Simulation summary

We ran r2SCAN meta-GGA on Co3Ni2O9 (space group #2) and found that its ρ is 5.99 g/cm3, its formation energy with respect to competing phases is 39 meV/atom, its crystal binding energy relative to isolated atoms is 4.57 eV atom⁻¹ and its density of states at the Fermi energy is 0.32 per eV per atom.

We ran r2SCAN+U on AlGa2Cu3O6 (space group #193) and found that its maximum zone-center phonon frequency without the nonanalytic correction is 778 cm⁻¹, its IR intensity ratio I_max/ΣI is 35 %, its IR intensity of the strongest mode is 2329 km/mol per formula unit and its ΣI_IR/V (all modes) is 52.97 km/mol per Å³.

We ran r2SCAN meta-GGA on a (01-12)-oriented surface of Sn6Co4Te3S3 (space group #146) (without spin polarization) (remark: may be polar) and found that its surface formation energy is 0.82 J m⁻².

When Cd3SrO4 (space group #167) is calculated with HSE06 hybrid DFT, the computed band gap Eg is 1.14 eV.

We ran r2SCAN meta-GGA on a (101)-oriented surface of MoB (molybdenum monoboride) (space group #62) and found that its surface formation energy is 3.03 J m⁻².

We ran r2SCAN+U on NiKCs4O4 (space group #14) and found that its ΔEf is -1.24 eV atom⁻¹.

When In2AgNaSe4 (space group #166) (temperature: 600, bands: hse06, carriers: holes, doping: 19) is calculated with phonons at Γ and the response to a field (r2SCAN+rVV10), the zero-frequency dielectric constant ε(0) given to AMSET is 20.7 and the ħω_po is 24 meV.

When a (110)-oriented surface of Ni2PrB2C (space group #139) (without spin polarization) is calculated with r2SCAN meta-GGA, the WF is 3.52 eV.